crystal, case, functional, remark, ¹⁷O quadrupolar coupling constant C_Q [MHz]
amorphous InGaZnO₄ with a low mass density of 4.75 g cm⁻³, "O atom (bonded to 1 In, 1 Ga and 1 Zn; 2.51 Å from the defect) at interstitial H (charge +1; as a hydroxyl; nearest metals Ga at 2.6 Å, In at 2.8 Å, Ga at 2.9 Å, Zn at 3.0 Å and Zn at 3.4 Å)", HSE06 on r2SCAN geometries, such values missed their lab check; a learned potential made the glass, 3.93